Calculated properties

Q: What does optB86b-vdW on r2SCAN geometries give for interstitial Mo in TiB2 in P6/mmm (remark: not checked against measurements; may not be converged with the cell's size; it pushes an atom of Ti off its site)?
A: The impurity formation energy of Mo with μ_Mo = E_bulk(Mo) is 12.33 eV.

Task: estimate the rev-vdW-DF2//r2SCAN+rVV10 result for the reaction O-H* + HfCp(OMe)3 → O-Hf(C5H5)(OMe)2* + MeOH (HfCp(OMe)3 = (cyclopentadienyl)trimethoxohafnium) at a full inhibitor layer of bis(dimethylamino)dimethylsilane (bound by SiMe2(NMe2)2 + H* → SiC4H12N* + C2H7N; 1.7 per nm²) on a-HfO2 with a surface OH coverage of 6.7 per nm² (supercell area of 1.19 nm²) (remark: not checked against measurements; includes a rearrangement of the surface; one patch of a glass that a learned potential made; the top may be a constrained point on the way into the layer).
Answer: apparent activation energy relative to the separated reactants 0.23 eV and change in transition-state energy due to the inhibitor (inhibited − uninhibited, most favorable site on each) 1.73 eV

Task: estimate the HSE06 on r2SCAN geometries result for a Zn atom (neighbours O at 1.95, 1.96 and 2.00 Å; H at 1.58 Å; nearest metal Zn at 2.81 Å; 1.58 Å from the defect) at an O vacancy holding one H (charge -1; as H on metal; the missing O was bonded to 4 Zn; nearest metals Zn at 1.5 Å, Zn at 1.7 Å, In at 2.1 Å, Zn at 2.7 Å and Zn at 3.3 Å) in In-Ga-Zn oxide (amorphous, 1:1:4 metal atomic ratio) (remark: such values missed their lab check; a learned potential made the glass; it may ionize in a larger cell; metals trap two of the electrons, and in HSE06 such forms are almost never as stable as charge +1; the sign means little, as η is near 1).
Answer: zinc-67 quadrupolar coupling C_Q -14.9 MHz and electric-field-gradient (EFG) asymmetry η 0.97

Q: What does r2SCAN+rVV10 give for scandium-doped tetragonal Hf0.25Zr0.75O2 (space group P42/nmc) with Sc on 6.25% of its cation sites and compensating vacancies on 1.56% of its O sites (fully relaxed Zr23Hf7Sc2O63 supercell, one special quasi-random structure)?
A: The mean Z* of Sc is 3.96 e, the mean Z* of Zr is 5.41 e, the mean Z* of Hf is 5.30 e and the mean Z* of O is -2.69 e.

Q: What does DD-RSH-CAM give for Ga on Zr's site in HfZrO4 in P-1 (an ordered alloy) (remark: the carriers may be the host's own; a charge may not be stable; this method missed its lab check)?
A: The lower limit of the stable charge states is -3 e.

Q: What does RPBE + defect scattering theory give for aluminum incorporated on the nickel sublattice in NiSi in Pnma (remark: not checked against measurements)?
A: The orientationally averaged specific residual resistivity (dilute limit) is 16.1 μΩ cm per at.%.

Task: estimate the scalar-relativistic r2SCAN result for the isolated neutral P–Co diatomic system (ΔE = E_pair − ΣE_atom, lowest electronic state identified) (remark: not checked against measurements).
Answer: potential energy of interaction with the atoms 0.2 Å apart 7737.5 eV, potential energy of interaction with the atoms 0.25 Å apart 4901.7 eV, potential energy of interaction with the atoms 0.3 Å apart 3199.5 eV, potential energy of interaction with the atoms 0.35 Å apart 2171.0 eV, potential energy of interaction with the atoms 0.4 Å apart 1513.1 eV and potential energy of interaction with the atoms 0.45 Å apart 1083.4 eV

Task: estimate the PBEsol ΔSCF on r2SCAN+rVV10 geometries result for a Cl atom (bonded to Si, and to Ti of the surface; Cl-Si 2.45 Å, Cl-surface Ti 2.42 Å; one of 2 alike) of intact adsorbed Si2Cl6 on bare (001) surface of C54-TiSi2 (surface concentration Γ = 0.64 nm⁻²) (remark: its lab check passed, but had no case like this; the thin slab distorts; the surface is metastable, as it has a lower form; partly dissociated, with a bond stretched by over 18%; at best metastable, as a reacted form is lower; a bond of the surface opens).
Answer: EB(Cl 2p3/2) (EF = 0, calibrated to one experimental line) 198.92 eV

Q: What does RPBE give for an isolated Ru adatom on 2 ML of pseudomorphic Ru on Ir(111) (remark: the same calculation in r2SCAN+rVV10 missed its lab check on metal adatoms; the added element's arrangement is assumed)?
A: The adsorption energy referenced to the isolated gas-phase atom (negative if bound) is -4.971 eV.

Task: estimate the r²SCAN result for Sc at the Σ9 (221)[1-10] symmetric tilt grain boundary in fcc Cu (substituting for Cu, 1.3 solute atoms per nm²).
Answer: shortest Sc–Cu interatomic distance 2.47 Å, net atomic charge of the Sc solute from Bader analysis 1.58 e and expansion normal to the boundary relative to the clean boundary 0.06 Å

Q: What does rev-vdW-DF2//r2SCAN+rVV10 give for the reaction BCl3(g) → BCl2* + Cl* (dissociative adsorption; the two halves go to neighbouring atoms of two dimers in one row) at whichever two nearby dimer atoms give the lowest path (bare Si and bare Si) on clean Si(001)-2×1 (2.36 nm² cell) (remark: not checked against measurements; a state with two lone dangling bonds may have a lower, spin-polarized form)?
A: The E(product) − E(separated reactants) is -1.86 eV.

Q: What does r²SCAN give for an O atom (bonded to 4 Ga; 3.25 Å from the defect) at an O vacancy (charge 0; the missing O was bonded to 3 Ga; nearest metals Ga at 1.7 Å, Ga at 1.9 Å, Ga at 3.1 Å, Ga at 3.2 Å and Ga at 3.7 Å) in amorphous Ga2O3 (remark: such values missed their lab check; a learned potential made the glass; includes a lasting rearrangement of the glass)?
A: The C_Q (e²qQ/h) of ¹⁷O is -2.81 MHz and the electric-field-gradient (EFG) asymmetry η is 0.70.

Q: What does r²SCAN give for InP (F-43m) with Si on 6.25% of the In sites (1.2×10²¹ cm⁻³) (periodic array of neutral dopants, at the undoped r2SCAN+rVV10 lattice, no spin-orbit coupling) (remark: not checked against measurements)?
A: The theoretical undoped band-gap energy Eg0 is 1.076 eV.

Task: estimate the r2SCAN+rVV10 result for the etch step (*N)2SiF2 + HF(g) + HF(g) → (*N)SiF3 + *NH + HF(g) (HF breaking the Si-N back bond, with a second HF as the proton's relay; once the site has reacted with 1 HF) on amorphous Si3N4 with 4.3 F and 4.3 NH per nm² (at the Si that starts bonded to F at 1.58, F at 1.58, N at 1.72 and N at 1.74 Å, whose 1.72 Å bond breaks, 1.16 nm² cell) (remark: one patch of a glass that a learned potential made; one site of one small amorphous model; the saddle covers only part of the step; the surface is metastable, as it has a lower form).
Answer: ΔZPE‡ (relative to the adsorbed state) -0.04 eV and zero-point energy correction to the TS energy with respect to the isolated reactants 0.11 eV

Q: What does r2SCAN+rVV10 give for wz-AlN with a cation-site Gd concentration of 4.17% (fully relaxed Al46Gd2N48 supercell, one special quasi-random structure)?
A: The average Bader charge per Al atom is 2.50 e, the average Bader charge per Gd atom is 1.86 e and the average Bader charge per N atom is -2.47 e.

Task: estimate the r²SCAN result for an O atom (bonded to 3 In; 2.97 Å from the defect) at an O vacancy holding one H (charge +1; as H on metal; the missing O was bonded to 3 In and 1 Ga; nearest metals Ga at 1.8 Å, In at 2.4 Å, In at 2.5 Å, In at 2.5 Å and Ga at 3.6 Å) in In-Ga-Zn oxide (amorphous, 2:1:2 metal atomic ratio) (remark: such values missed their lab check; a learned potential made the glass).
Answer: C_Q (e²qQ/h) of ¹⁷O 5.42 MHz and electric-field-gradient (EFG) asymmetry η 0.86